First-principles data

trigonal Ba2SrSn3O9 (P-3m1, No. 164) by hybrid DFT (HSE06) (remark: doubtful: it includes the strain energy of another functional's geometry) -> mixing energy relative to BaSnO3 and SrSnO3 in the Pm-3m structure 1.473 meV atom⁻¹